Crystal; Space group; Functional; Surface energy [J/m²]
Tl2SrTiS4(001) surface; P2_12_12; r2SCAN+rVV10; 0.36